{"compound": "HoCuS₂", "space_group": "No. 62", "method": "r2SCAN", "volumetric mass density [g cm⁻³]": 5.97, "energy relative to competing phases [meV per atom]": -11}
{"compound": "La4Sn2ICl3", "space_group": "P3m1", "method": "r2SCAN+rVV10", "volumetric mass density [g cm⁻³]": 5.16, "energy relative to competing phases [meV per atom]": 29, "energy of cohesion [eV per atom]": 4.74}